DFT results

V3W5 (P4/mmm, tetragonal), neutral vanadium antisite on the tungsten site (next to 5 V and 9 W), 32-atom cell / DFT (r2SCAN) / average displacement of first-nearest-neighbor atoms away from the defect site: -0.011 Å / maximum host-atom displacement: 0.022 Å
ordered GaP0.375As0.625 (R3m, rhombohedral), neutral arsenic vacancy (V_As) (site 1 of 5), 48-atom cell / DFT (r2SCAN) / average displacement of first-nearest-neighbor atoms away from the defect site: -0.251 Å / maximum host-atom displacement: 0.346 Å
CoPdNi6 (Cmmm, orthorhombic), neutral cobalt antisite on the nickel site (Co_Ni) (site 2 of 3), 32-atom cell / DFT-PBEsol / average displacement of first-nearest-neighbor atoms away from the defect site: -0.008 Å / maximum host-atom displacement: 0.011 Å
Ti3InN2 (P63/mmc, hexagonal), neutral nitrogen vacancy (V_N), 48-atom cell / DFT (r2SCAN) / average displacement of first-nearest-neighbor atoms away from the defect site: 0.050 Å / maximum host-atom displacement: 0.064 Å
ordered Sn0.25Si0.25Ge0.5 (Pm, monoclinic), neutral tin antisite on the germanium site (Sn_Ge) (next to 3 Ge and 1 Sn), 32-atom cell / DFT (r2SCAN) / average displacement of first-nearest-neighbor atoms away from the defect site: 0.131 Å / maximum host-atom displacement: 0.132 Å
YPdAuIn (F-43m, cubic), neutral gold antisite on the palladium site (Au_Pd), 32-atom cell / DFT (r2SCAN) / average displacement of first-nearest-neighbor atoms away from the defect site: 0.023 Å / maximum host-atom displacement: 0.040 Å
Mg3TiRh4 (P4/mmm, tetragonal), neutral titanium antisite on the magnesium site (Ti_Mg) (site 2 of 3), 32-atom cell / DFT (r2SCAN) / average displacement of first-nearest-neighbor atoms away from the defect site: -0.046 Å / maximum host-atom displacement: 0.053 Å
TiNbAu (P4/nmm), neutral Au-on-Ti antisite, 24-atom cell / DFT (r2SCAN) / average displacement of first-nearest-neighbor atoms away from the defect site: 0.024 Å / maximum host-atom displacement: 0.060 Å
TiRhCoZn (F-43m, cubic), neutral cobalt antisite on the zinc site (Co_Zn), 32-atom cell / DFT-PBEsol / average displacement of first-nearest-neighbor atoms away from the defect site: -0.013 Å / maximum host-atom displacement: 0.024 Å
Ir2PdZn4 (I4/mmm, tetragonal), neutral iridium vacancy (V_Ir), 28-atom cell / DFT (r2SCAN) / average displacement of first-nearest-neighbor atoms away from the defect site: -0.036 Å / maximum host-atom displacement: 0.070 Å
Y8GaGe3Te4 (R-3m, rhombohedral), neutral germanium antisite on the tellurium site (Ge_Te) (site 1 of 2), 32-atom cell / DFT (r2SCAN) / average displacement of first-nearest-neighbor atoms away from the defect site: -0.185 Å / maximum host-atom displacement: 0.188 Å
NbPd5Zn (P4/mmm, tetragonal), neutral palladium antisite on the zinc site (Pd_Zn), 28-atom cell / DFT (r2SCAN) / average displacement of first-nearest-neighbor atoms away from the defect site: 0.048 Å / maximum host-atom displacement: 0.050 Å
Cd4Hg3Se2Te5 (P1, triclinic), neutral cadmium vacancy (V_Cd) (site 4 of 4), 28-atom cell / DFT (r2SCAN) / average displacement of first-nearest-neighbor atoms away from the defect site: -0.280 Å / maximum host-atom displacement: 0.331 Å
Mo3Ru2Ni (P-6m2, hexagonal), neutral nickel vacancy (V_Ni), 54-atom cell / DFT (r2SCAN) / average displacement of first-nearest-neighbor atoms away from the defect site: -0.011 Å / maximum host-atom displacement: 0.076 Å
HfPt3S3Se5 (Cm, monoclinic), neutral sulfur vacancy (V_S) (site 3 of 3), 24-atom cell / r2SCAN+D3(BJ) / average displacement of first-nearest-neighbor atoms away from the defect site: 0.289 Å / maximum host-atom displacement: 0.552 Å
Hf2ZrS2Se4, neutral Hf vacancy in a sheet, 27-atom cell / DFT (r2SCAN) (remark: doubtful: the cell, or its vacuum, may be too small for this result) / average displacement of first-nearest-neighbor atoms away from the defect site: 0.262 Å / maximum host-atom displacement: 1.070 Å